r2SCAN+rVV10 gives XeF₂ on an a-SiO₂ surface with an OH density of 4.1 nm⁻² (coverage 0.69 per nm², reacted: split into XeF (on O) and F (on Si), 1 Xe-F bond opened) (remark: this method missed its lab check; one small patch, and a learned potential made the glass; the surface is metastable, as it has a lower form; other products may be lower) a ΔE_ads, reactive, from the gas phase (exothermic < 0) of -1.10 eV.
ωB97M-V//r2SCAN+rVV10 gives HCOOH on the Si(100)-(2×1):Cl surface, one Cl on every dimer atom (coverage 0.85 per nm², reacted: 1 of its O on 1 Si, its C on 1 Si, inserted into a surface bond, and in the surface 1 Si-Si bond opened) (remark: not checked against measurements; other products may be lower) a ΔE_ads, reactive, from the gas phase (exothermic < 0) of -0.58 eV.